low-density non-crystalline InGaZnO4 (mass density 4.75 g/cm³), 7 non-hydroxyl O atoms (those within 4 Å of the defect) at interstitial H (charge +1; as a hydroxyl; nearest metals In at 2.6 Å, In at 2.6 Å, Zn at 3.7 Å, Zn at 3.7 Å and Zn at 3.8 Å) by r²SCAN (remark: not checked against measurements; a learned potential made the glass; without the cell's charged background, about 0.2 eV higher per unit of positive charge) => average O 1s XPS binding-energy shift (initial-state approximation, referenced to the same atoms without the defect) 0.01 eV